PBE0-D3(BJ)//ωB97M-V gives the gas-phase reaction BiH2I → BiH + HI (remark: not checked against measurements; the products need a change of spin) a H<sub>TS</sub> − H<sub>reactants</sub> at 298 K, single step of 126.1 kJ/mol. PBE0-D3(BJ) gives the gas-phase reaction Al(MeCp)Cl2 → AlHCl2 + cyclo[C(CH2)CHCHCHCH] (remark: the same calculation in ωB97M-V missed its lab check on main-group barriers; the saddle lies below the separated products; a bond opens before this saddle, over an unknown barrier) a transition-state enthalpy relative to reactants at 298 K, one step of 210.0 kJ/mol and a ΔS‡ at 298 K and 1 bar for one step of -3 J/(mol K). r2SCAN-D4//PBE0-D3(BJ) gives the gas-phase reaction AgEt → AgH + C2H4 (remark: not checked against measurements) a H<sub>TS</sub> − H<sub>reactants</sub> at 298 K, single step of 226.2 kJ/mol. ωB97M-V//PBE0-D3(BJ) predicts that the gas-phase reaction SnMe(NMe2)3 + H2O → Sn(NMe2)3(OH) + CH4 (remark: not checked against measurements; the barrier from the reactants' complex may be much higher) has a one-step activation enthalpy at 298 K relative to the separated reactants of 129.8 kJ/mol, a ΔG‡ (298 K, 1 bar), one step, relative to separated reactants of 178 kJ/mol, a ΔG‡ (500 K, 1 bar), one step, relative to separated reactants of 210 kJ/mol and a ΔG‡ (700 K, 1 bar), one step, relative to separated reactants of 241 kJ/mol. ωB97M(2)//PBE0-D3(BJ) gives the gas-phase reaction ZrCl4 + H2S → ZrCl3(SH) + HCl (remark: not checked against measurements; the barrier from the reactants' complex may be much higher) a one-step activation enthalpy at 298 K relative to the separated reactants of 65.7 kJ/mol. ωB97M-V//PBE0-D3(BJ) gives the gas-phase reaction InMe2Cl + H2O → InMeCl(OH) + CH4 (remark: not checked against measurements; the barrier from the reactants' complex may be much higher) a one-step activation enthalpy at 298 K relative to the separated reactants of 58.7 kJ/mol, a ΔG‡ (298 K, 1 bar), one step, relative to separated reactants of 100 kJ/mol, a ΔG‡ (500 K, 1 bar), one step, relative to separated reactants of 128 kJ/mol and a ΔG‡ (700 K, 1 bar), one step, relative to separated reactants of 156 kJ/mol. ωB97M-V//ωB97X-D3(BJ) gives the gas-phase abstraction Ru(CH2CHCHCH2)(PhEt) + Cl → Ru(cyclo[C(CHCH3)CHCHCHCHCH])(CH2CHCHCH2) + HCl (PhEt: ethylbenzene) (remark: this method missed its lab check on activation energies) a Δ‡H at 298 K (doublet PES, referenced to separated reactants) of -52.7 kJ/mol. ωB97M(2)//PBE0-D3(BJ) predicts that the gas-phase reaction BCl2(O2CH) → BHCl2 + CO2 (remark: not checked against measurements) has a H<sub>TS</sub> − H<sub>reactants</sub> at 298 K, single step of 166.2 kJ/mol. PBE0-D3(BJ) predicts that the gas-phase reaction TiCp2Cl2 + H2O → TiCpCl2(OH) + CpH (remark: not checked against measurements; the barrier from the reactants' complex may be much higher) has a one-step activation enthalpy at 298 K relative to the separated reactants of 85.1 kJ/mol and a ΔS‡ (298 K, 1 bar), one step, relative to separated reactants of -141 J/(mol K). ωB97M(2)//PBE0-D3(BJ) gives the gas-phase reaction Sn(iPr)Cl3 → SnHCl3 + propene (remark: not checked against measurements) a H<sub>TS</sub> − H<sub>reactants</sub> at 298 K, single step of 320.4 kJ/mol. ωB97M-V predicts that the gas-phase reaction Cu(OiPr) → Cu(OH) + propene (remark: not checked against measurements) has a H<sub>TS</sub> − H<sub>reactants</sub> at 298 K, single step of 233.9 kJ/mol, a one-step activation free energy at 298 K and 1 bar of 231 kJ/mol, a one-step activation free energy at 500 K and 1 bar of 228 kJ/mol, a one-step activation free energy at 700 K and 1 bar of 226 kJ/mol and a Δ‡S (one step, 298 K, 1 bar) of 11 J/(mol K). PW6B95-D3(BJ)//ωB97X-D3(BJ) predicts that the gas-phase silylation Al(C2H5)3 + SiH4 → Al(C2H5)2(SiH3) + C2H6 (remark: not checked against measurements) has an activation enthalpy ΔH‡ at 298 K for the singlet pathway from isolated reactants of 106.5 kJ/mol. r2SCAN-D4//PBE0-D3(BJ) predicts that the gas-phase reaction SnH3(OtBu) → SnH3(OH) + Me2C=CH2 (remark: not checked against measurements) has a H<sub>TS</sub> − H<sub>reactants</sub> at 298 K, single step of 219.1 kJ/mol. PBE0-D3(BJ)//ωB97X-D3(BJ) gives SiH<sub>3</sub>N(CH<sub>3</sub>)<sub>2</sub> + SiH<sub>2</sub>Cl<sub>2</sub> → CH<sub>3</sub>N(CH<sub>3</sub>)SiH<sub>2</sub>SiHCl<sub>2</sub> + H<sub>2</sub> (silylation, gas phase) (remark: not checked against measurements) an activation enthalpy ΔH‡ at 298 K for the singlet pathway from isolated reactants of 189.9 kJ/mol. optB88-vdW//PBE0-D3(BJ) gives the gas-phase reaction Al(iPr-amd)(CH3)2 → Al(CH3CH(CH2)NC(CH3)NCH(CH3)CH3)(CH3) + CH4 (iPr-amd: N,N'-diisopropylacetamidinate) (remark: the same calculation in ωB97M-V missed its lab check on main-group barriers) a transition-state enthalpy relative to reactants at 298 K, one step of 262.9 kJ/mol. CCSD(T)//PBE0-D3(BJ) gives the gas-phase reaction Al(CH3CH(CH2)CH3)F2 → Al(CH3)F2 + CH3CHCH2 (remark: the same calculation in ωB97M-V missed its lab check on main-group barriers) a transition-state enthalpy relative to reactants at 298 K, one step of 160.0 kJ/mol. r2SCAN-D4//PBE0-D3(BJ) predicts that the gas-phase reaction Si2Cl6 + H2O → Si(SiCl3)Cl2(OH) + HCl (remark: not checked against measurements; the barrier from the reactants' complex may be much higher) has a one-step activation enthalpy at 298 K relative to the separated reactants of 54.3 kJ/mol. PW6B95-D3(BJ)//ωB97X-D3(BJ) predicts that the gas-phase addition reaction of MoOF<sub>4</sub> with SiH<sub>2</sub>Cl<sub>2</sub> giving Mo(SiH<sub>2</sub>ClO)ClF<sub>4</sub> (remark: not checked against measurements) has an activation enthalpy ΔH‡ at 298 K for the singlet pathway from isolated reactants of 104.3 kJ/mol. PW6B95-D3(BJ)//ωB97X-D3(BJ) gives the gas-phase protolysis Ir(acac)(CO)2 + N2H4 → Ir(NH2NH)(CO)2 + Hacac (Hacac: acetylacetone (enol), acac: acetylacetonate) (remark: the same calculation in ωB97M-V missed its lab check on activation energies) an activation enthalpy ΔH‡ at 298 K for the singlet pathway from isolated reactants of 87.2 kJ/mol. ωB97M(2)//PBE0-D3(BJ) predicts that the gas-phase reaction Nb(OtBu)5 + H2O → Nb(OH)(OtBu)4 + tBuOH (remark: not checked against measurements; the saddle lies below the separated products; the reactants first form a complex; the barrier from the reactants' complex may be much higher) has a one-step activation enthalpy at 298 K relative to the separated reactants of -19.9 kJ/mol. PBE0-D3(BJ)//ωB97X-D3(BJ) predicts that the gas-phase oxygen transfer Ir(EtCp) + N2O → IrO(EtCp) + N2 (remark: the same calculation in ωB97M-V missed its lab check on activation energies; strong spin-orbit coupling is left out) has a ΔH‡(298 K) relative to separated reactants on the triplet surface of -120.7 kJ/mol. ωB97M-V//PBE0-D3(BJ) in PySCF gives the gas-phase reaction SiH3(NEt2) → SiH4 + EtN=CHMe (remark: not checked against measurements) a H<sub>TS</sub> − H<sub>reactants</sub> at 298 K, single step of 297.7 kJ/mol. PW6B95-D3(BJ)//ωB97X-D3(BJ) predicts that the gas-phase ligand exchange Zn(CH3)2 + Zn(C2H5)2 → Zn(C2H5)(CH3) + Zn(C2H5)(CH3) (remark: not checked against measurements) has an activation enthalpy ΔH‡ at 298 K for the singlet pathway from isolated reactants of 13.7 kJ/mol. ωB97M(2)//PBE0-D3(BJ) gives the gas-phase reaction SiHMe(OEt)2 + NH3 → SiHMe(NH2)(OEt) + EtOH (remark: not checked against measurements; the barrier from the reactants' complex may be much higher) a one-step activation enthalpy at 298 K relative to the separated reactants of 116.8 kJ/mol.